Calculations on HfSnSe₄ [Cmmm] with PBEsol yield a formation energy of -0.66 eV atom⁻¹. Calculations on Ca₃Zr₂O₇ [I4/mmm] with PBE yield a formation energy of -3.10 eV atom⁻¹. Calculations on Ta₃MoC₄ [Pm3̄m] with PET-OMat-S (machine-learned potential) yield a formation energy of -0.44 eV atom⁻¹. With PBEsol, we obtain for TaRu [R3̄m] a formation energy of 0.02 eV atom⁻¹. With SevenNet-l3i5 (machine-learned potential), we obtain for Li₂BiSbTe₄ [Pmma] a formation energy of -0.41 eV atom⁻¹. Calculations on MgY₂Se₄ [P6̄m2] with LDA yield a formation energy of -1.45 eV atom⁻¹. With MACE-MPA-0 (machine-learned potential), we obtain for Cu2CN2 [I4/mmm] a formation energy of 0.32 eV atom⁻¹. Calculations on AuNiB [Pmn21] with PBE yield a formation energy of 0.18 eV atom⁻¹. With PBEsol, we obtain for ordered Mg₀.₅Cd₀.₅Al₂O₄ [F4̄3m] a formation energy of -2.77 eV atom⁻¹. Calculations on Ba₂HfReO₆ [P4/mmm] with LDA (remark: doubtful: it includes the strain energy of another functional's geometry) yield a formation energy of -3.05 eV atom⁻¹. Calculations on PbAl₂ZrO₆ [P4/mmm] with SCAN (remark: doubtful: it includes the strain energy of another functional's geometry) yield a formation energy of -2.86 eV atom⁻¹. With optB86b-vdW, we obtain for ordered ZnS₀.₅Se₀.₅ [P4/nmm] (remark: doubtful: it includes the strain energy of another functional's geometry) a formation energy of -0.53 eV atom⁻¹. Calculations on Na₂PtVO₄ [C2/m] with PBE yield a formation energy of -1.45 eV atom⁻¹. With revTPSS, we obtain for NbTi3Si4 [Pmmm] (remark: doubtful: it includes the strain energy of another functional's geometry) a formation energy of -0.60 eV atom⁻¹. Calculations on Hf2PtZn [P4mm] with revPBE yield a formation energy of -0.62 eV atom⁻¹. Calculations on ordered Sn₀.₅Si₀.₅O₂ [P4̄2₁m] with r²SCAN yield a formation energy of -2.26 eV atom⁻¹. With RPBE, we obtain for RhCu₃ [R3̄m] (remark: doubtful: it includes the strain energy of another functional's geometry) a formation energy of 0.04 eV atom⁻¹. With SevenNet-0 (machine-learned potential), we obtain for SnSb [P6/mmm] a formation energy of 0.08 eV atom⁻¹. With PBE, we obtain for Ni₃Ru [R3̄m] a formation energy of 0.11 eV atom⁻¹. With PBEsol, we obtain for BaMnPBi [I4/mmm] a formation energy of -0.61 eV atom⁻¹. Calculations on ordered Sn₀.₅Si₁.₅GeC [Pm] with PBEsol yield a formation energy of 0.21 eV atom⁻¹. Calculations on Mn2RhGa [P4/mmm] with PBEsol yield a formation energy of -0.07 eV atom⁻¹. Calculations on RbLiNb2S6 [R32] with vdW-DF-C09 (remark: doubtful: it includes the strain energy of another functional's geometry) yield a formation energy of -1.17 eV atom⁻¹. With r2SCAN+D3(BJ), we obtain for magnesium silicon nitride [P6̄m2] (remark: doubtful) a formation energy of 0.35 eV atom⁻¹. With r²SCAN, we obtain for TlSbI₄ [Cmmm] (remark: doubtful: it includes the strain energy of another functional's geometry) a formation energy of -0.60 eV atom⁻¹. Calculations on Ta₃V₃GaGe [R3] with r²SCAN (remark: doubtful: it includes the strain energy of another functional's geometry) yield a formation energy of -0.20 eV atom⁻¹. With PET-OMat-S (machine-learned potential), we obtain for ordered SnZnSe₁.₅Te₀.₅ [Pmmm] a formation energy of -0.29 eV atom⁻¹. With TPSS, we obtain for In6AlP2As5 [Cm] (remark: doubtful: it includes the strain energy of another functional's geometry) a formation energy of -0.24 eV atom⁻¹. Calculations on Li₂CoCr₃O₈ [P1̄] with PBE+U yield a formation energy of -2.08 eV atom⁻¹. Calculations on Na₈Mn₅O₁₀ [Cm] with PBE+U yield a formation energy of -1.73 eV atom⁻¹. Calculations on Ru₃Pt [Immm] with TPSS (remark: doubtful: it includes the strain energy of another functional's geometry) yield a formation energy of 0.41 eV atom⁻¹. In experiments on GeTe (R3m), the formation enthalpy is -7.8 kcal/mol (298 K). Calculations on germanium(II) telluride [Pnma] with rVV10 yield a formation energy of -0.11 eV atom⁻¹.